DFT results

Task: estimate the r²SCAN+rVV10 result for the reaction Hf(NMe2)4 → HfC8H24N4(H)* (in which the surface's O-H bond parts, with what it took from the surface in brackets; Hf(NMe2)4 = tetrakis(dimethylamido)hafnium) at a full inhibitor layer of dichlorodimethylsilane (bound by SiMe2Cl2 + H* → SiC2H6Cl* + HCl; 3.3 per nm²) on amorphous HfO$_2$ surface with an OH density of 6.7 nm⁻² (supercell area of 1.19 nm²) (remark: one patch of a glass that a learned potential made).
Answer: Bader charge of the reacting O atom at the transition state -1.32 e, Bader charge of the reacting H atom at the transition state 0.58 e and Bader charge of the reacting N atom at the transition state -1.20 e

Task: estimate the transition-state theory on r²SCAN+rVV10 result for the reaction O-H* + Ir(MeCp)(chd) → O-Ir(chd)* + MeCpH (Ir(MeCp)(chd) = (1,3-cyclohexadiene)(methylcyclopentadienyl)iridium) at a full inhibitor layer of (dimethylamino)trimethylsilane (bound by SiMe3(NMe2) + H* → SiC3H9* + C2H7N; 0.7 per nm²) on methylated amorphous SiO2 (a model of SiOCH), with 2.8 Si-CH3 and 1.4 OH per nm² (1.45 nm² cell, gas at 10 Pa) (remark: not checked against measurements; one patch of a glass that a learned potential made; the slab may have a lower form; with estimated vibrations).
Answer: Arrhenius activation energy of the reaction from the adsorbed state (250 °C) 1.74 eV, log10 of the prefactor of the reaction from the adsorbed state in s⁻¹ (250 °C) 13.2, log10 of the rate constant of the reaction from the adsorbed state in s⁻¹ (250 °C) -3.5, log10 of the reverse rate constant in s⁻¹ (250 °C) 7.9, Arrhenius activation energy of desorption of the gaseous product (250 °C) 1.13 eV and log10 of the prefactor of desorption of the gaseous product in s⁻¹ (250 °C) 18.3

Task: estimate the RPBE//r²SCAN+rVV10 result for the reaction Hf(MeCp)2Me2 → Hf(MeCp)2Me* + Me* (Hf(MeCp)2Me2 = dimethylbis(methylcyclopentadienyl)hafnium) on clean (0001) surface of ruthenium (supercell area of 1.57 nm²) (remark: not checked against measurements; other bonds change too).
Answer: reaction energy (from the separated reactants to the adsorbed products, with the surface annealed) -0.40 eV

Task: estimate the optB88-vdW//r²SCAN+rVV10 result for methoxo(methyl)bis(methylcyclopentadienyl)hafnium adsorbed on Si(100)-(2×1), with one OH and one H on each dimer, and every OH on the same side of the row (1.18 nm² cell) (remark: not checked against measurements).
Answer: molecular adsorption energy (negative if bound) -1.23 eV

Task: estimate the transition-state theory on optB88-vdW//r²SCAN+rVV10 result for the reaction [C4H9S]* + HfCp(OMe)3 → OMe* + [C4H9S]Hf(C5H5)(OMe)2 (HfCp(OMe)3 = (cyclopentadienyl)trimethoxohafnium) at a full inhibitor layer of butanethiol (bound by BuSH → C4H9S* + ½ H2; 6.1 per nm²) on clean (111) surface of copper (10 Pa gas pressure, 1.48 nm² cell) (remark: not checked against measurements; a surface atom is drawn up, over an unknown barrier; an inhibitor lifts off the surface, over an unknown barrier; from a constrained structure, not a true saddle; the final products' energy is unknown; with estimated vibrations).
Answer: log10 of the net rate per site in s⁻¹, ignoring competing reactions (150 °C) -37.3, log10 of the net rate per site in s⁻¹, ignoring competing reactions (250 °C) -31.0 and log10 of the net rate per site in s⁻¹, ignoring competing reactions (350 °C) -26.6

Q: What does r²SCAN+rVV10 give for MoOCl4 adsorbed on a full inhibitor layer of butanethiol (bound by BuSH → C4H9S* + ½ H2; 6.1 per nm²), less one molecule per cell, on clean (110) surface of tungsten (supercell area of 1.48 nm²) (remark: not checked against measurements; the reference layer relaxed to a lower form)?
A: The molecular adsorption energy (negative if bound) is -4.29 eV.

Q: What does r²SCAN+rVV10 give for Mo(CO)6 adsorbed on a full inhibitor layer of CF3COOH (bound by CF3COOH → C2O2F3* + ½ H2; 5.6 per nm²) on bare TiN(100) (1.78 nm² cell)?
A: The shortest distance from the molecule's O to an inhibitor's F is 2.92 Å, the height of the precursor's Mo above the undisturbed layer's top heavy atom is 3.9 Å and the net Bader charge of the adsorbed molecule is 0.01 e.

Q: What does r²SCAN+rVV10 give for tricarbonyl(trimethylenemethane)ruthenium adsorbed on a full inhibitor layer of (dimethylamino)trimethylsilane (bound by SiMe3(NMe2) → SiC3H9* + C2H6N*; 1.1 per nm²) on Mo(110) with a (2×1) array of threefold-coordinated O adatoms at a coverage of 0.5 ML (supercell area of 1.82 nm²)?
A: The shortest distance from the molecule's H to the surface's Mo is 2.99 Å, the height of the precursor's Ru above the undisturbed layer's top heavy atom is 1.6 Å and the net Bader charge of the adsorbed molecule is -0.02 e.